DFT results

Formula & Space group & Case & Theory & Result \\
\hline
alpha-Al2O3 & R-3c & Pt on Al's site, charge 0, spin 1/2, about C1 symmetry, nucleus: O with 3 Al at 1.81 to 1.96 Å and 1 Pt at 2.19 Å, 2.19 Å from the atom with the most spin & HSE06 & isotropic ¹⁷O hyperfine coupling a -96.6 MHz; axial ¹⁷O hyperfine coupling b (A∥ = a + 2b) -26.9 MHz; quadrupole coupling eQVzz/h of ¹⁷O 2.30 MHz; field-gradient asymmetry η 0.41; net spin on the atom (in its Voronoi cell) 0.155 electrons; net s spin on the atom (in its PAW sphere) 0.012 electrons \\
monoclinic hafnia & P2$_1$/c & niobium incorporated on the hafnium sublattice adjacent to sulfur incorporated on the oxygen sublattice (Nb$_{Hf}$–S$_{O}$), charge 0, spin 1/2, on the O site with 3 Hf at a mean 2.08 Å, about C1 symmetry, nucleus: O with 1 Nb at 2.11 Å and 3 Hf at 2.15 to 2.24 Å, 2.11 Å from the atom with the most spin, the higher in isotropic coupling's size of 2 such & HSE06 & isotropic ¹⁷O hyperfine coupling a -1.15 MHz; axial ¹⁷O hyperfine coupling b (A∥ = a + 2b) -6.03 MHz; quadrupole coupling eQVzz/h of ¹⁷O 0.84 MHz; field-gradient asymmetry η 0.78; net spin on the atom (in its Voronoi cell) 0.047 electrons; net p spin on the atom (in its PAW sphere) 0.018 electrons \\